DFT results

Task: estimate the HSE result for Ta on Hf's site next to interstitial H in HfO2 in Pca21 (charge -3, spin 1/2, about C1 symmetry, nucleus: Ta with 1 H at 1.79 Å and 6 O at 2.11 to 2.35 Å, part of the defect and with the most spin) (remark: transition-metal guests' couplings missed their lab check; much of the isotropic part may be the PAW potential's error; the PAW potential made test molecules' isotropic parts too large; the electron may be partly the host's own; the orbital term is left out, and may be large; the isotropic part lacks core polarization; in a test radical the isotropic part was over 25% off the all-electron value).
Answer: isotropic part a_iso of the ¹⁸¹Ta hyperfine tensor -294 MHz